Computed values

[DFT-r2SCAN] Sr4Ag3Au (Pmm2): R(450 nm) = 56 %, R(550 nm) = 56 %, R(633 nm) = 61 %, R(650 nm) = 61 %